Within r2SCAN+rVV10, a shorted capacitor of wurtzite AlN (0001) between Ni(001) electrodes (8 cation planes thick, fcc Ni strained to fit the film, abrupt single-domain model) (remark: not checked against measurements; the electrode is strained by up to 5.8%) is found to have an out-of-plane zero-field polarization of the structure in the film's middle (counted from the layered hexagonal structure) of 135.5 μC/cm², an electric displacement field in the film's middle of 135.8 μC/cm² and an out-of-plane strain in the film's middle (relative to the bulk at the same in-plane lattice) of 0.1 %.
a shorted capacitor of wurtzite Al0.67Sc0.33N (0001) between Ti-ended TiN(111) electrodes (8 cation planes thick, ordered alloy with zigzag chains of the rarer cation, rock-salt TiN strained to fit the film, single domain, with Si in place of all the outermost cations at its top interface, polarized away from the top interface) was studied in r2SCAN+rVV10 (remark: not checked against measurements; the electrode is strained by up to 5.6%; an interface reacted; carriers spilled into the film in r2SCAN+rVV10, so barriers and fields reflect a pinned band edge, not the interface), where its out-of-plane zero-field polarization of the structure in the film's middle (counted from the layered hexagonal structure) equals 117.9 μC/cm² and its electric displacement field in the film's middle equals 124.7 μC/cm².
Within r2SCAN+rVV10, a zero-bias MIM junction of FE ZrO2(111) (Pca2_1) with Ru(0001) on both sides (6 cation planes thick, hcp Ru strained to fit the film, abrupt single-domain model, polarization counted from cubic fluorite, with 1/2 O added and 1/2 H added for each outermost cation at its top interface, polarized away from the top interface) (remark: not checked against measurements) is found to have an out-of-plane zero-field polarization of the structure in the film's middle (counted from cubic fluorite) of 30.6 μC/cm², an electric displacement field in the film's middle of 30.3 μC/cm², an out-of-plane strain in the film's middle (relative to the bulk at the same in-plane lattice) of -0.1 % and a mean out-of-plane polar cation-anion offset in the bulk of 0.17 Å.